Q: What does DFT-r2SCAN give for Cu3BiTe4 (space group C2/m)?
A: The mean first-shell distance ⟨R⟩ for the Cu site is 2.729 angstrom.

Q: What does DFT-r2SCAN give for La2Cu2CSi2 (space group C2/m)?
A: The mean first-shell distance ⟨R⟩ for the Cu site is 1.961 angstrom.

Task: estimate the DFT-PBEsol result for monoclinic Ag3Rh3Cu6Al4 (space group #8).
Answer: mean first-shell distance ⟨R⟩ for the Cu site 2.715 angstrom

Q: What does DFT-r2SCAN give for CuS (space group C2/c)?
A: The mean first-shell distance ⟨R⟩ for the Cu site is 2.285 angstrom.